First-principles data

| crystal | space group | system | method | remark | surface energy σ [J/m^2] |
|---|---|---|---|---|---|
| cubic cadmium sulfide | F$\bar{4}$3m | (110) facet, 12.4 Å film | LDA | doubtful: it includes the strain energy of another functional's geometry | 0.52 |